At the PBEsol level, the TiNbSi4 (010) surface (space group Amm2) (3.5 Å thick film) shows an E_surf of 2.3 J/m2.
At the MACE-MPA-0 (machine-learned potential) level, Mg2HgZnO4 (space group Amm2) shows a V/N of 14 A^3/atom.
According to LDA, Al5GaN4AsP (space group P3) has an electron effective mass m* of 0.21 m0.
At the PBE level, the (10-10) surface of SnSiC2 (space group P63mc) (14.5 Å film) shows an average nearest-neighbour interatomic distance of 1.945 Å, a slab thickness between the outermost nuclei of 13.57 Å and a shortest interatomic distance d_min of 1.739 Å.
At the LAK level, the trigonal Te (0001) surface (11.9 Å thick film) shows a conduction band minimum below the vacuum level of 4.8 eV. As measured, Te (P3121) has an electron affinity of 4.44 eV (298 K).
At the LDA level, the rutile VO2 (100) surface (4.6 Å thick film) (remark: doubtful) shows a density of states N(E) averaged over approximately EF ± 0.2 eV of 0.973 states/eV per atom.
According to MACE-MPA-0 (machine-learned potential), the neutral Te vacancy in BaPbAl4Te8 (space group P422) (relative to the pure elements, supercell of 28 atoms) has an energy of formation of 2.4 eV.
At the PBE level, the (001) surface of cotunnite HfO2 (space group Pnma) (6.5 Å film) shows a conduction band minimum below the vacuum level of 3.6 eV. When HfO2 (phase not stated) is measured, the electron affinity is 2.5 eV.
According to vdW-DF2, the Mg5ZnO6 (100) surface (space group C2/m) (19.0 Å thick film) has an ionization potential of 5.2 eV.
According to HSE06, a (110) film of InBi (about 10 Å thick, with P for the outermost Bi) has a calculated E_gap of 0.3 eV.
According to PBEsol, the PbCdTe2 (11-20) surface (space group R-3m) (6.5 Å thick film) has an ionization potential of 4.5 eV.
According to MACE-MPA-0 (machine-learned potential), a neutral O vacancy (next to 2 Mg and 2 Si) in MgSiO3 (space group R32) (40-atom cell, from the pure elements) has an energy of formation of 6.8 eV.
At the optB88-vdW level, PdCoNi (space group P3m1) shows a magnetic moment of 0.9 μ_B/atom.
According to MACE-MPA-0 (machine-learned potential), the MgCdSe2 (110) surface (space group I-42d) (6.4 Å thick film) has an E_surf of 0.4 J/m2.
According to PBEsol, the (11-20) surface of GaAl4As3Sb2 (space group R3m) (4.2 Å film) has an ionization potential of 5.4 eV.
According to WC, Ga4Al4P7As (space group P3m1) (remark: doubtful: it includes the strain energy of another functional's geometry) has a heat of formation of -0.5 eV atom⁻¹.